compound & symmetry & case & theory & ionisation energy [eV] \\
\hline
SrHfSb$_{2}$ & R$\bar{3}$m, #166 & (11$\bar{2}$0) face, 8.4 Å film & r²SCAN & 3.88 \\
AgIBr2 & C2/m & (100) surface, 14.7 Å film & PBEsol & 5.52 \\
Al3GaInP5(11-20) slab & R3m & 7.8 Å film & LAK & 5.95 \\
Na$_{2}$TlPO$_{4}$ & I$\bar{4}$2m, #121 & (100) face, 5.6 Å film & PBEsol+D3(BJ) & 5.09 \\
PbFI & P4/nmm, #129 & 2D sheet, 2 layers & vdW-DF-cx & 6.49 \\
GeO & Pca21 & sheet, 1 layer & TM & 5.93 \\
Ga$_{3}$Al$_{2}$NP$_{4}$ & Cm, #8 & (010) face, 7.5 Å film & r²SCAN & 5.77 \\
Cs$_{2}$PuO$_{2}$Cl$_{4}$ & C2/m, #12 & (001) face, 11.8 Å film & PBEsol & 5.60 \\